1. a-InGaZnO (In:Ga:Zn = 3:2:1), O atom (bonded to 3 In and 1 Zn; 2.94 Å from the defect) at an O vacancy with one H 2.0 Å away (charge -1; as H on metal; the missing O was bonded to 3 In and 1 Ga; the metals nearest to the vacant site are Ga at 1.8 Å, In at 1.8 Å, In at 2.2 Å, In at 2.4 Å and Ga at 3.8 Å): LAK on r2SCAN geometries (remark: such values missed their lab check; a learned potential made the glass; it may ionize in a larger cell; metals trap two of the electrons, and in HSE06 such forms are almost never as stable as charge +1) ¹⁷O quadrupole coupling constant (C_Q) 3.55 MHz
2. In-Zn-O in the amorphous phase (In:Zn at. ratio 1:2), O atom (bonded to 2 In and 2 Zn; 3.37 Å from the defect) at interstitial H (charge +1; as a hydroxyl; nearest metals Zn at 2.3 Å, In at 2.7 Å, Zn at 2.8 Å, In at 2.9 Å and Zn at 3.0 Å): HSE06 on r2SCAN geometries (remark: such values missed their lab check; a learned potential made the glass; includes a lasting rearrangement of the glass) ¹⁷O quadrupole coupling constant (C_Q) 1.83 MHz
3. amorphous In-Ga oxide (In:Ga = 1:5), O atom (bonded to 1 In and 2 Ga; 3.35 Å from the defect) at an O vacancy holding one H (charge -1; as H on metal; the missing O was bonded to 3 Ga; nearest metals Ga at 1.7 Å, Ga at 1.8 Å, Ga at 2.2 Å, In at 3.2 Å and Ga at 3.4 Å): LAK on r2SCAN geometries (remark: such values missed their lab check; a learned potential made the glass; metals trap two of the electrons, and in HSE06 such forms are almost never as stable as charge +1) ¹⁷O quadrupole coupling constant (C_Q) 5.66 MHz
4. a-InGaZnO (In:Ga:Zn = 1:4:1), O atom (bonded to 2 In, 1 Ga and 1 Zn; 2.81 Å from the defect) at an O vacancy holding one H (charge +1; as H on metal; the missing O was bonded to 2 Ga and 1 Zn; nearest metals Ga at 1.9 Å, Ga at 1.9 Å, Zn at 2.3 Å, Zn at 3.6 Å and Zn at 3.7 Å): LAK on r2SCAN geometries (remark: such values missed their lab check; a learned potential made the glass) ¹⁷O quadrupole coupling constant (C_Q) 2.48 MHz
5. In-Zn-O in the amorphous phase (In:Zn at. ratio 5:1), O atom (bonded to 3 In; 3.69 Å from the defect) at an O vacancy with one H 2.1 Å away (charge -1; as H on metal; the missing O was bonded to 3 In; the metals nearest to the vacant site are In at 1.7 Å, In at 1.8 Å, In at 2.2 Å, In at 3.6 Å and In at 3.9 Å): r²SCAN (remark: such values missed their lab check; a learned potential made the glass; the structure isn't a minimum in HSE06; metals trap two of the electrons, and in HSE06 such forms are almost never as stable as charge +1) ¹⁷O quadrupole coupling constant (C_Q) 5.63 MHz, EFG asymmetry parameter η 0.49
6. In-Zn-O in the amorphous phase (In:Zn at. ratio 1:3), O atom (bonded to 1 In and 3 Zn at 1.95 to 2.13 Å), undefected host, quenched structure no. 6: HSE06 on r2SCAN geometries (remark: such values missed their lab check; a learned potential made the glass) ¹⁷O quadrupole coupling constant (C_Q) -1.98 MHz
7. Ga-Zn-O in the amorphous phase (Ga:Zn at. ratio 2:1), O atom (bonded to 2 Ga and 1 Zn; 3.77 Å from the defect) at an O vacancy (charge +2; the missing O was bonded to 2 Ga and 1 Zn; nearest metals Ga at 1.9 Å, Ga at 2.0 Å, Zn at 2.0 Å, Zn at 3.2 Å and Ga at 3.3 Å): HSE06 on r2SCAN geometries (remark: such values missed their lab check; a learned potential made the glass; includes a lasting rearrangement of the glass) ¹⁷O quadrupole coupling constant (C_Q) 5.09 MHz
8. amorphous In-Zn oxide (In:Zn = 1:5), O atom (bonded to 4 Zn at 1.92 to 1.97 Å), defect-free, quenched sample 4: r²SCAN (remark: such values missed their lab check; a learned potential made the glass) ¹⁷O quadrupole coupling constant (C_Q) 1.58 MHz, EFG asymmetry parameter η 0.12
9. a-InGaZnO (In:Ga:Zn = 1:2:1), O atom (bonded to 2 In and 2 Ga; 2.73 Å from the defect) at an O vacancy with two H 2.2 and 4.7 Å away (charge +2; as one H on metal and a hydroxyl; the missing O was bonded to 2 In, 1 Ga and 1 Zn; the metals nearest to the vacant site are Zn at 2.0 Å, Ga at 2.1 Å, In at 2.5 Å, In at 2.9 Å and Ga at 3.2 Å): r²SCAN (remark: such values missed their lab check; a learned potential made the glass) ¹⁷O quadrupole coupling constant (C_Q) -2.51 MHz, EFG asymmetry parameter η 0.81
10. amorphous In-Ga-Zn oxide (In:Ga:Zn = 1:3:6), O atom (bonded to 1 In, 1 Ga and 2 Zn at 1.83 to 2.33 Å), defect-free, quenched sample 5: HSE06 on r2SCAN geometries (remark: such values missed their lab check; a learned potential made the glass) ¹⁷O quadrupole coupling constant (C_Q) 3.40 MHz
11. In-Ga-O in the amorphous phase (In:Ga at. ratio 2:1), O atom (bonded to 3 In; 2.78 Å from the defect) at an O vacancy (charge 0; the missing O was bonded to 3 In; nearest metals In at 1.6 Å, In at 1.9 Å, In at 2.3 Å, In at 3.3 Å and In at 3.5 Å): LAK on r2SCAN geometries (remark: such values missed their lab check; a learned potential made the glass) ¹⁷O quadrupole coupling constant (C_Q) 5.42 MHz
12. a-InGaZnO (In:Ga:Zn = 1:1:4), O atom (bonded to 2 Ga and 1 Zn; 3.16 Å from the defect) at an O vacancy (charge +2; the missing O was bonded to 1 Ga and 2 Zn; nearest metals Zn at 2.1 Å, Zn at 2.3 Å, Ga at 2.9 Å, Zn at 3.1 Å and Zn at 3.2 Å): r²SCAN (remark: such values missed their lab check; a learned potential made the glass) ¹⁷O quadrupole coupling constant (C_Q) 4.48 MHz, EFG asymmetry parameter η 0.62
13. a-InGaZnO (In:Ga:Zn = 4:1:1), O atom (bonded to 1 In and 2 Ga; 3.75 Å from the defect) at interstitial H (charge -1; as H on metal; nearest metals Ga at 1.6 Å, Zn at 1.8 Å, In at 2.5 Å, Zn at 2.7 Å and Ga at 3.1 Å): LAK on r2SCAN geometries (remark: such values missed their lab check; a learned potential made the glass; usually not the lowest form at this charge; includes a lasting rearrangement of the glass) ¹⁷O quadrupole coupling constant (C_Q) 5.53 MHz
14. a-InGaZnO (In:Ga:Zn = 2:1:1), O atom (bonded to 2 In and 1 Zn; to 3 In and 1 Zn without the defect; 2.78 Å from the defect) at an O vacancy with one H 3.4 Å away (charge -1; as H on metal; the missing O was bonded to 3 In and 1 Zn; the metals nearest to the vacant site are Ga at 1.6 Å, In at 1.7 Å, In at 2.4 Å, Zn at 3.0 Å and In at 3.6 Å): HSE06 on r2SCAN geometries (remark: such values missed their lab check; a learned potential made the glass; metals trap two of the electrons, and in HSE06 such forms are almost never as stable as charge +1) ¹⁷O quadrupole coupling constant (C_Q) 4.94 MHz
15. a-InGaZnO$_4$ model prepared by cooling at 3 K/ps, O atom (bonded to 1 In, 1 Ga and 2 Zn; 2.64 Å from the defect) at an O vacancy with one H 3.6 Å away (charge -1; as H on metal; the missing O was bonded to 2 In and 1 Zn; the metals nearest to the vacant site are Zn at 1.4 Å, Ga at 1.5 Å, In at 2.4 Å, Zn at 2.9 Å and Zn at 3.5 Å): LAK on r2SCAN geometries (remark: such values missed their lab check; a learned potential made the glass; metals trap two of the electrons, and in HSE06 such forms are almost never as stable as charge +1) ¹⁷O quadrupole coupling constant (C_Q) 2.28 MHz
16. Ga-Zn-O in the amorphous phase (Ga:Zn at. ratio 1:5), O atom (bonded to 4 Zn; 2.69 Å from the defect) at an O vacancy with one H 2.1 Å away (charge -1; as H on metal; the missing O was bonded to 1 Ga and 2 Zn; the metals nearest to the vacant site are Ga at 1.4 Å, Zn at 1.7 Å, Zn at 1.7 Å, Zn at 2.9 Å and Ga at 3.2 Å): HSE06 on r2SCAN geometries (remark: such values missed their lab check; a learned potential made the glass; metals trap two of the electrons, and in HSE06 such forms are almost never as stable as charge +1; the sign means little, as η is near 1) ¹⁷O quadrupole coupling constant (C_Q) -1.81 MHz
17. Ga-Zn-O in the amorphous phase (Ga:Zn at. ratio 5:1), O atom (bonded to 3 Ga; 2.49 Å from the defect) at interstitial H (charge -1; as a hydroxyl; nearest metals Zn at 2.5 Å, Ga at 2.5 Å, Ga at 2.5 Å, Ga at 2.6 Å and Ga at 2.8 Å): HSE06 on r2SCAN geometries (remark: such values missed their lab check; a learned potential made the glass; metals trap two of the electrons; includes a lasting rearrangement of the glass) ¹⁷O quadrupole coupling constant (C_Q) 3.89 MHz
18. amorphous In-Ga-Zn oxide (In:Ga:Zn = 2:1:2), O atom (bonded to 3 In; 3.69 Å from the defect) at interstitial H (charge +1; as a hydroxyl; nearest metals In at 2.6 Å, Zn at 2.7 Å, In at 2.7 Å, Ga at 2.7 Å and In at 3.0 Å): r²SCAN (remark: such values missed their lab check; a learned potential made the glass) ¹⁷O quadrupole coupling constant (C_Q) 4.38 MHz, EFG asymmetry parameter η 0.34
19. amorphous Ga-Zn oxide (Ga:Zn = 1:2), O atom (bonded to 2 Ga and 2 Zn; 3.62 Å from the defect) at interstitial H (charge +1; as a hydroxyl; nearest metals Zn at 2.3 Å, Zn at 2.5 Å, Ga at 2.6 Å, Zn at 2.8 Å and Ga at 2.9 Å): LAK on r2SCAN geometries (remark: such values missed their lab check; a learned potential made the glass; includes a lasting rearrangement of the glass) ¹⁷O quadrupole coupling constant (C_Q) 2.53 MHz
20. a-InGaZnO (In:Ga:Zn = 3:1:1), O atom (neighbours Ga at 1.86 Å (which has 4 O), Zn at 1.92 Å (4 O), In at 2.09 Å (6 O); 2.47 Å from the defect) at an O vacancy holding two H (charge 0; as two H on metals; the missing O was bonded to 1 In and 2 Ga; nearest metals Ga at 2.0 Å, Ga at 2.2 Å, In at 2.7 Å, In at 3.4 Å and In at 3.6 Å): r²SCAN (remark: such values missed their lab check; a learned potential made the glass) ¹⁷O quadrupole coupling constant (C_Q) 3.93 MHz, EFG asymmetry parameter η 0.54
21. amorphous In-Ga-Zn oxide (In:Ga:Zn = 1:1:2), O atom (bonded to 2 In, 1 Ga and 1 Zn; 2.49 Å from the defect) at an O vacancy holding two H (charge 0; as two H on metals; the missing O was bonded to 1 In, 1 Ga and 2 Zn; nearest metals In at 2.1 Å, Zn at 2.1 Å, Zn at 2.1 Å, Ga at 2.5 Å and Zn at 3.4 Å): HSE06 on r2SCAN geometries (remark: such values missed their lab check; a learned potential made the glass; the sign means little, as η is near 1) ¹⁷O quadrupole coupling constant (C_Q) 2.90 MHz
22. Ga-Zn-O in the amorphous phase (Ga:Zn at. ratio 1:1), O atom (bonded to 1 Ga and 3 Zn at 1.88 to 2.13 Å), undefected host, quenched structure no. 3: r²SCAN (remark: such values missed their lab check; a learned potential made the glass) ¹⁷O quadrupole coupling constant (C_Q) -1.71 MHz, EFG asymmetry parameter η 0.85
23. In-Ga-O in the amorphous phase (In:Ga at. ratio 3:1), O atom (bonded to 3 In and 1 Ga; 3.44 Å from the defect) at an O vacancy (charge +2; the missing O was bonded to 3 In and 1 Ga; nearest metals In at 2.1 Å, Ga at 2.4 Å, In at 2.5 Å, In at 2.7 Å and Ga at 3.3 Å): LAK on r2SCAN geometries (remark: such values missed their lab check; a learned potential made the glass) ¹⁷O quadrupole coupling constant (C_Q) 3.31 MHz
24. a-InGaZnO (In:Ga:Zn = 10:1:1), O atom (bonded to 3 In; 3.09 Å from the defect) at an O vacancy with one H 2.6 Å away (charge -1; as H on metal; the missing O was bonded to 3 In; the metals nearest to the vacant site are In at 1.9 Å, In at 2.2 Å, In at 2.3 Å, In at 2.9 Å and Zn at 3.2 Å): r²SCAN (remark: such values missed their lab check; a learned potential made the glass; it may ionize in a larger cell; metals trap two of the electrons, and in HSE06 such forms are almost never as stable as charge +1) ¹⁷O quadrupole coupling constant (C_Q) 2.24 MHz, EFG asymmetry parameter η 0.50
25. In-Ga-O in the amorphous phase (In:Ga at. ratio 1:1), O atom (bonded to 2 In and 2 Ga at 1.88 to 2.45 Å), undefected host, quenched structure no. 7: HSE06 on r2SCAN geometries (remark: such values missed their lab check; a learned potential made the glass) ¹⁷O quadrupole coupling constant (C_Q) 3.12 MHz
26. a-InGaZnO (In:Ga:Zn = 5:1:6), O atom (bonded to 1 In and 2 Zn; 2.84 Å from the defect) at an O vacancy with one H 2.7 Å away (charge -1; as H on metal; the missing O was bonded to 1 In and 3 Zn; the metals nearest to the vacant site are Zn at 1.6 Å, Zn at 1.8 Å, In at 2.0 Å, Zn at 2.2 Å and Zn at 3.1 Å): r²SCAN (remark: such values missed their lab check; a learned potential made the glass; it may ionize in a larger cell; metals trap two of the electrons, and in HSE06 such forms are almost never as stable as charge +1) ¹⁷O quadrupole coupling constant (C_Q) -3.37 MHz, EFG asymmetry parameter η 0.83
27. a-Ga$_2$O$_3$, O atom (bonded to 3 Ga; 2.90 Å from the defect) at an O vacancy (charge +2; the missing O was bonded to 3 Ga; nearest metals Ga at 1.7 Å, Ga at 2.1 Å, Ga at 2.8 Å, Ga at 3.1 Å and Ga at 3.6 Å): HSE06 on r2SCAN geometries (remark: such values missed their lab check; a learned potential made the glass; includes a lasting rearrangement of the glass) ¹⁷O quadrupole coupling constant (C_Q) 4.52 MHz
28. In-Zn-O in the amorphous phase (In:Zn at. ratio 1:1), O atom (bonded to 3 In and 1 Zn; 3.49 Å from the defect) at an O vacancy with one H 4.6 Å away (charge -1; as H on metal; the missing O was bonded to 3 In and 1 Zn; the metals nearest to the vacant site are In at 1.7 Å, In at 2.3 Å, In at 2.5 Å, In at 2.5 Å and Zn at 3.5 Å): HSE06 on r2SCAN geometries (remark: such values missed their lab check; a learned potential made the glass; it may ionize in a larger cell; metals trap two of the electrons, and in HSE06 such forms are almost never as stable as charge +1) ¹⁷O quadrupole coupling constant (C_Q) -2.70 MHz
29. amorphous In-Ga-Zn oxide (In:Ga:Zn = 2:3:1), O atom (bonded to 1 In and 2 Ga; 3.60 Å from the defect) at an O vacancy (charge 0; the missing O was bonded to 1 In and 2 Ga; nearest metals Ga at 1.6 Å, Ga at 1.6 Å, In at 2.3 Å, Ga at 3.5 Å and Ga at 3.8 Å): LAK on r2SCAN geometries (remark: such values missed their lab check; a learned potential made the glass) ¹⁷O quadrupole coupling constant (C_Q) 3.90 MHz
30. In-Ga-O in the amorphous phase (In:Ga at. ratio 1:2), O atom (bonded to 3 In and 1 Ga; 3.00 Å from the defect) at interstitial H (charge -1; as H on metal; nearest metals In at 1.8 Å, In at 1.9 Å, Ga at 2.6 Å, Ga at 3.0 Å and Ga at 3.1 Å): r²SCAN (remark: such values missed their lab check; a learned potential made the glass; usually not the lowest form at this charge; includes a lasting rearrangement of the glass) ¹⁷O quadrupole coupling constant (C_Q) 3.15 MHz, EFG asymmetry parameter η 0.68
31. a-InGaZnO (In:Ga:Zn = 5:1:3), O atom (bonded to 3 In and 1 Zn at 2.07 to 2.29 Å), undefected host, quenched structure no. 6: HSE06 on r2SCAN geometries (remark: such values missed their lab check; a learned potential made the glass) ¹⁷O quadrupole coupling constant (C_Q) 3.96 MHz
32. amorphous In-Zn oxide (In:Zn = 2:1), O atom (bonded to 3 In and 1 Zn; 3.89 Å from the defect) at an O vacancy holding one H (charge +1; as H on metal; the missing O was bonded to 4 In; nearest metals In at 1.9 Å, In at 2.1 Å, In at 2.4 Å, In at 2.6 Å and In at 3.3 Å): HSE06 on r2SCAN geometries (remark: such values missed their lab check; a learned potential made the glass) ¹⁷O quadrupole coupling constant (C_Q) 3.69 MHz